Computed values

Q: What does DFT (LDA) give for Ge3Si6C5 (R3m, #160) (P = 1 GPa)?
A: The DOS within ~0.4 eV of EF is 0.297 states/eV per atom.

Q: What does DFT-HSE06 give for Pu3Cd (P4mm, #99)?
A: The DOS within ~0.4 eV of EF is 0.737 states/eV per atom and the maximum local spin moment is 4.441 μB.

Task: estimate the DFT-HSE06 result for TiNb2AlC2 (P6_3/mmc, #194).
Answer: DOS within ~0.4 eV of EF 0.231 states/eV per atom

Q: What does TASK give for ordered AgGaSe1.75Te0.25 (P3m1, #156) (at the lattice parameters of In4Ga4Se7Te)?
A: The DOS within ~0.4 eV of EF is 0.637 states/eV per atom.

Task: estimate the DFT-r2SCAN result for ScAg2O4 (I41/a) (+0.75% uniaxial strain along [001]) (remark: doubtful: the average over energy may be far from the value at the Fermi level itself, and can even change the other way).
Answer: DOS within ~0.4 eV of EF 0.508 states/eV per atom

Q: What does LAK give for CoNi5S8 (F-43m)?
A: The DOS within ~0.4 eV of EF is 0.516 states/eV per atom.

Q: What does DFT-HSE06 give for UCu2Si2 (I4/mmm, #139) (remark: doubtful: the average over energy may be far from the value at the Fermi level itself, and can even change the other way)?
A: The DOS within ~0.4 eV of EF is 0.331 states/eV per atom.

Task: estimate the DFT-r2SCAN result for Ru5Ni2Si4 (P3m1, #156) (at the lattice parameters of Ru5Ni2Ge4).
Answer: DOS within ~0.4 eV of EF 0.566 states/eV per atom, degree of spin polarisation around EF -6.69 % and maximum local spin moment 1.029 μB

Q: What does DFT-PBEsol give for ordered Sr0.5Ca0.5Ti2O4 (Amm2, #38)?
A: The DOS within ~0.4 eV of EF is 0.415 states/eV per atom.

Q: What does DFT-PBEsol give for HfPdAu6 (C2, #5)?
A: The DOS within ~0.4 eV of EF is 0.406 states/eV per atom and the configurational energy relative to the ordered C2/m structure containing 50% unlike pairs is 7.598 meV atom⁻¹.

Q: What does DFT-PBEsol give for V11Mn (Immm, #71)?
A: The DOS within ~0.4 eV of EF is 1.417 states/eV per atom, the Hill shear modulus is 41.20 GPa, the Hill-averaged Young's modulus is 115.9 GPa, the νH is 0.406, the polycrystalline longitudinal sound velocity is 6.232 km/s and the polycrystalline shear wave velocity is 2.475 km/s.

Q: What does DFT-PBEsol give for CuVO3 (Im-3, #204)?
A: The DOS within ~0.4 eV of EF is 0.523 states/eV per atom.

Q: What does r2SCAN+SOC give for Zr2WTi2C5 (R3m) (R3m order with 12% unlike pairs)?
A: The DOS within ~0.4 eV of EF is 0.210 states/eV per atom.

Q: What does DFT (LDA) give for PdBr2 (palladium dibromide) (Pa-3, #205)?
A: The DOS within ~0.4 eV of EF is 0.603 states/eV per atom, the Hill shear modulus is 18.24 GPa, the Hill-averaged Young's modulus is 51.17 GPa, the C11 is 107.9 GPa, the C12 is 77.93 GPa and the C44 is 20.80 GPa.

Task: estimate the DFT-PBEsol result for Zr3NbMg2C2 (P-3m1) (P3m1 order with 0% unlike pairs).
Answer: DOS within ~0.4 eV of EF 0.705 states/eV per atom, maximum zone-centre vibrational frequency of the computational cell 642.2 1/cm and configurational energy relative to the ordered P3m1 structure containing 17% unlike pairs -0.053 meV atom⁻¹

Task: estimate the DFT (LDA) result for FeSi5 (I4/mcm, #140) (at the lattice parameters of FeGa5).
Answer: DOS within ~0.4 eV of EF 0.487 states/eV per atom, degree of spin polarisation around EF 14.47 % and maximum local spin moment 1.704 μB

Q: What does vdW-DF-cx give for ZrTi3B2 (P-1) (+1.5% biaxial strain in the (100) plane)?
A: The DOS within ~0.4 eV of EF is 0.830 states/eV per atom.

Q: What does vdW-DF3-opt2 give for TiAu6Al6 (Immm, #71)?
A: The DOS within ~0.4 eV of EF is 0.397 states/eV per atom.

Task: estimate the DFT-PBEsol result for Ag4In3Sn3 (P2/c, #13) (at the lattice parameters of Ni4In3Sn3).
Answer: DOS within ~0.4 eV of EF 0.301 states/eV per atom

Q: What does DFT (LDA) give for NpSn3 (Pm-3m) (+4.5% biaxial strain in the (001) plane, other dimensions held)?
A: The DOS within ~0.4 eV of EF is 1.847 states/eV per atom, the maximum local spin moment is 3.764 μB, the E_strain is 47.66 meV atom⁻¹ and the mean in-plane stress (negative in compression) is 6.319 GPa.
When unstrained NpSn3 (Pm-3m) is measured, the ordered moment is 0.28 μB (for Np).

Task: estimate the BLYP result for Sr2YScAg4Zn4 (C2/m, #12).
Answer: DOS within ~0.4 eV of EF 0.744 states/eV per atom

Q: What does DFT-PBEsol give for Ti5Co6Cu (Immm, #71)?
A: The DOS within ~0.4 eV of EF is 0.917 states/eV per atom, the Hill shear modulus is 51.43 GPa, the Hill-averaged Young's modulus is 142.1 GPa, the νH is 0.382, the polycrystalline longitudinal sound velocity is 6.015 km/s and the polycrystalline shear wave velocity is 2.630 km/s.

Task: estimate the PBEsol+SOC result for V2TiReS8 (Pmm2).
Answer: DOS within ~0.4 eV of EF 0.309 states/eV per atom, maximum local spin moment 0.766 μB and largest orbital moment magnitude on any atom 0.002 μB

Task: estimate the DFT-r2SCAN result for TaGeNi12Ga2 (I4/mmm, #139) ((001)-plane biaxial strain: -4.5%).
Answer: DOS within ~0.4 eV of EF 0.685 states/eV per atom, E_strain 39.17 meV atom⁻¹ and mean in-plane stress (negative in compression) -14.08 GPa